With rev-vdW-DF2//r²SCAN+rVV10, we obtain for the etch step (*O)SiF3 + H(g) → *OH + SiF3(g) (H• breaking the last Si-O back bond, from the O side; once the site has reacted with 2 HF) on (101) face of low cristobalite (SiO2) bearing 4.9 F atoms per nm² (1.63 nm² slab model) (remark: not checked against measurements) a ΔE_ads prior to reaction (< 0 when bound) of -0.05 eV, a reaction energy from separated reactants to separated products of 0.68 eV, a ΔE_rxn (separated reactants → separated products, best site found) of 0.52 eV and a reaction energy before product desorption (relative to isolated reactants) of 0.22 eV.
Calculations on IrF5 adsorbed on Ir(111) with rev-vdW-DF2 (remark: this method missed its lab check on binding energies) yield a free energy of adsorption with harmonic vibrational contributions at 200 °C and 10 Pa of -2.20 eV, a free energy of adsorption with harmonic vibrational contributions at 300 °C and 10 Pa of -1.90 eV and a free energy of adsorption with harmonic vibrational contributions at 400 °C and 10 Pa of -1.61 eV.
With PBEsol, we obtain for Mo self-diffusion along the Σ17 (530)[001] symmetric tilt grain boundary in bcc Mo (remark: the same calculation in r2SCAN missed its lab check) a VFE of Mo of 1.44 eV and a molybdenum self-interstitial formation energy of 1.55 eV.
With r²SCAN-D4//PBE0-D3(BJ), we obtain for the gas-phase reaction ZrF4(py) → ZrF4 + pyridine (py: pyridine) (remark: not checked against measurements) a BDE at 298 K of 99.4 kJ/mol.
Calculations on the gas-phase DEA reaction MoHF5 + e⁻ → MoHF4 + F⁻ with B2GP-PLYP-D3(BJ)//ωB97X-D3(BJ) (remark: not checked against measurements) yield a thermochemical threshold Eth(0 K) of 0.04 eV.
Calculations on the formation of TiI* and an adsorbed iodine atom from TiI2* on silicon-terminated C49-type TiSi2(021) (Miller indices for a < c < b) with optB88-vdW//rev-vdW-DF2 (remark: this method puts whole depositions too far uphill) yield a reaction energy at infinite separation of the adsorbed species of -0.18 eV.
Calculations on P21/c Hf0.5Zr0.5O2 co-doped with 6.25% Al and 6.25% Ga on the cation sublattice, charge-compensated by vacancies on 3.12% of O sites (zero stress, one Hf14Zr14Al2Ga2O62 special quasirandom structure (SQS)) with HSE06 (remark: not checked against measurements) yield a shortest lattice parameter of the pseudocubic cell of 5.107 Å, a middle pseudocubic lattice parameter of 5.137 Å and a max(apc, bpc, cpc) of 5.294 Å.
With rev-vdW-DF2//r²SCAN+rVV10, we obtain for the etch step (*Si)3Si• + CH2F2(g) → (*Si)3SiF + CH2F(g) (the dangling bond taking F from CH2F2) on Si(111) whose top-layer Si atoms each carry one F (A = 1.15 nm² per surface cell) (remark: r2SCAN+rVV10 missed its lab check on barriers; its electronic state is in doubt; semilocal DFT tends to lower or remove radicals' barriers) an intrinsic barrier from the adsorbed state of 0.53 eV, an apparent activation barrier relative to the separated reactants of 0.31 eV, a backward barrier from the adsorbed product state of 0.88 eV and an Ea,overall (largest rise from any state to a later one, incl. desorption) of 0.53 eV.
With HSE06 on r²SCAN geometries, we obtain for the 8 Ga atoms in non-crystalline In–Ga–Zn oxide with [In]:[Ga]:[Zn] = 5:1:3 (defect-free, melt-quenched sample 1) (remark: such values missed their lab check; a learned potential made the glass) an average absolute nuclear quadrupole coupling constant C_Q of ⁷¹Ga across all sites of 17.5 MHz.
Calculations on N on O's site next to a vacancy of Zn in wurtzite ZnO in P63mc (charge 0, spin 1/2, about C1 symmetry, nucleus: Zn with 3 O at 1.96 to 1.99 Å and 1 N at 1.99 Å, 1.99 Å from the atom with the most spin) with HSE06 (remark: this charge is never the stable one) yield a site spin magnetisation (Voronoi-cell integration) of 0.011 electrons, a l = 0 projected spin population in the atom's PAW sphere of -0.003 electrons and an integrated d spin density inside the atomic PAW sphere of 0.012 electrons.
With HSE06, we obtain for a F-for-O substitution adjacent to a Ge vacancy (F_O–V_Ge) in hexagonal GeO2 (lowest-energy structure taken separately for each charge) (remark: not checked against measurements) a ΔE_form at ε_vol = -1.5% (hydrostatic), q = -1, EF at VBM of -49 meV, a ΔE_form at ε_vol = +1.5% (hydrostatic), q = -1, EF at VBM of 43 meV, an E_form(ε_biax = -2%) − E_form(ε_biax = 0), (001) plane, q = -1, EF = EV of -228 meV, an E_form(ε_biax = +2%) − E_form(ε_biax = 0), (001) plane, q = -1, EF = EV of 156 meV, a change in defect formation energy at -1% strain under uniaxial stress along [100] for charge state -1, most favorable orientation, Fermi level at the VBM of -113 meV and a change in defect formation energy at +1% strain under uniaxial stress along [100] for charge state -1, most favorable orientation, Fermi level at the VBM of -27 meV.
Calculations on Ca+Ge co-substituted AlN in the zinc blende structure (cation site fractions: Ca 12.5%, Ge 12.5%) (zero stress, one Al36Ca6Ge6N48 special quasirandom structure (SQS)) with r²SCAN (remark: not checked against measurements) yield an a-axis lattice constant of 4.483 Å.
With RPBE//rev-vdW-DF2, we obtain for the step with initial state cyclo[CCCHCHCHCH]* and final state CCHCHCHCHC* on Ru (10-15) an energy barrier for the surface reaction from the adsorbed initial state of 0.67 eV.
Calculations on an O atom (bonded to 1 H at 1.01 Å and 3 Hf at 2.23 to 2.28 Å; bonded to the added H; 3.7 Å into the amorphous HfO2 from the interface) at interstitial H (charge +1; 3.7 Å into the amorphous HfO2 from the interface) in a stack of a-HfO2-coated MoS2 monolayer with PBEsol ΔSCF on HSE06+D3(BJ) geometries (remark: atoms' shifts narrowly missed their lab check; one small model of the interface) yield an EB − ⟨EB⟩ for O 1s (average taken inside the amorphous HfO2 without the defect) of 1.09 eV, an O 1s core-level shift in the initial-state approximation, relative to the average for atoms inside the amorphous HfO2 in the absence of the defect of 0.65 eV and a core-hole relaxation contribution to the O 1s chemical shift vs. the defect-free a-HfO2 interior average of 0.44 eV.
With optB88-vdW//r²SCAN+rVV10, we obtain for the reaction Hf(OtBu)4 → C16H35HfO4* + H* (by C-H scission; Hf(OtBu)4 = tetrakis(tert-butoxo)hafnium) at a full inhibitor layer of ethanol (bound by EtOH → C2H5O* + ½ H2; 4.7 per nm²) on clean (111) surface of copper (slab cell with a surface area of 1.48 nm²) (remark: not checked against measurements; the inhibitors move aside, over an unknown barrier) a reaction energy with the products still adsorbed, referenced to the separated reactants of 0.25 eV.
Calculations on orthorhombic In4Rh2Sc5 in Pbam (DFT-r2SCAN optimised structure, c0 < a0 < b0) with r²SCAN + spin-orbit coupling yield a ballistic conductance per unit area across the (001) plane of 0.410 ×10¹⁵ S/m², a ballistic conductance per unit area across the (100) plane of 0.239 ×10¹⁵ S/m², a ballistic conductance per unit area across the (010) plane of 0.228 ×10¹⁵ S/m², a ballistic conductance per unit area across the (110) plane of 0.240 ×10¹⁵ S/m², a ballistic conductance per unit area across the (101) plane of 0.410 ×10¹⁵ S/m² and a ballistic conductance per unit area across the (011) plane of 0.411 ×10¹⁵ S/m².